Computed values

At the vdW-DF-C09 level, NiMn4Ta5 (P4/mmm, no. 123) (+3% biaxial strain in the (001) plane, other dimensions held) shows a theoretical energy band gap of 0.00 eV.